{"compound": "SiC", "space_group": "P6_3mc, #186", "system": "nitrogen on the silicon sublattice at a threading edge dislocation with b = 1/3⟨11-20⟩, 4H polytype, Burgers vector 1/3⟨11-20⟩, line along [0001], glide plane (1-100), lowest core structure found, one defect per 10.1 Å of line", "method": "DFT (r2SCAN)", "distance from N to its nearest atom (at the core, charge +1) [Å]": 1.33, "Löwdin charge of N (at the core, charge +1) [e]": 0.06, "distance of its best site from the core's centre (charge +1) [Å]": 2.5, "excess Voronoi volume of its best site in the clean core (charge +1) [%]": 14.7}
{"compound": "Si–Ge bond cleavage in SiH(GeH3)(OH)-GeH3 (a cluster model of SiGe) by HF together with H3O⁺ in aqueous solution", "system": "3 further explicit waters, etchant at 1 mol/L, its parts already together, associative path", "method": "B3LYP-D4/C-PCM", "remark": "this method missed its lab check; ωB97M-V's barriers for Ge and SiGe are far above those from measured etch rates", "Gibbs energy rise at 25 °C (between the two points that set ωB97M-V's barrier) [kJ/mol]": 107.0}